Computed values

Ag4 Ba3 Cd4 (space group Immm, No. 71) / DFT-r2SCAN / density: 6.93 g/cm³ / formation energy with respect to competing phases: 17 meV/atom / cohesive energy per atom: 2.28 eV atom⁻¹ / total density of states (TDOS) at EF: 0.51 per eV per atom
Cu5 Ni4 (space group I4/mmm, No. 139) / DFT-PBEsol (remark: the magnetic order is undecided) / total magnetic moment per atom: 0.06 Bohr magnetons per atom
Ga15 O32 W1 Zn8 (space group R-3m, No. 166) / DFT-PBEsol / density: 6.40 g/cm³ / formation energy with respect to competing phases: 48 meV/atom / total density of states (TDOS) at EF: 0.13 per eV per atom
C3 In1 Zr4 (space group P63/mmc, No. 194) / DFT-r2SCAN / bulk elastic modulus: 160 GPa
Ge2 La3 Si2 (space group Immm, No. 71) / DFT-r2SCAN / E_form: -0.83 eV atom⁻¹
parkerite-type Ni3Bi2Se2 / r2SCAN+rVV10 / computed VBM–CBM gap: 0.00 eV
Cu2MgGeTe4 (space group I-42m) / DFT-r2SCAN / ε∞ (r2SCAN): 12.63
Bi2 O6 W1 (space group C2/m, No. 12) / DFT-r2SCAN / total magnetic moment per atom: 0.00 Bohr magnetons per atom
(100) Na1 Se2 Tb1 surface (space group I41/amd, No. 141) / r2SCAN+rVV10 (remark: 4f levels left out) / electron affinity χ from a semilocal functional: 3.15 eV / VBM depth below vacuum (semi-local functional): 5.13 eV
Ti3Se3S (space group P63/m) / r2SCAN+rVV10 / modulus of rigidity: 51 GPa / elastic modulus: 123 GPa
(20-1) As4 S3 Sc8 surface (space group C2/m, No. 12) / DFT-r2SCAN / specific surface energy: 0.73 J/m²
(11-20) Au1 P1 Si1 surface (space group R3m, No. 160) / r2SCAN+rVV10 / valence band maximum below the vacuum level: 5.69 eV
(001) Ge2 Hg3 K2 Se8 surface (space group Aea2, No. 41) / r2SCAN+rVV10 / specific surface energy: 0.36 J/m²
Ba2VO(PO4)2 (space group C2/c) / r2SCAN+U / E_form: -2.99 eV atom⁻¹
B2 Ba3 Rh7 (space group R-3m, No. 166) / DFT-r2SCAN / density: 9.14 g/cm³ / formation energy with respect to competing phases: -10 meV/atom / cohesive energy per atom: 5.07 eV atom⁻¹ / total density of states (TDOS) at EF: 0.52 per eV per atom
ScSiSe3 (space group P-31m) / DFT-r2SCAN / V/N: 25.6 Å³/atom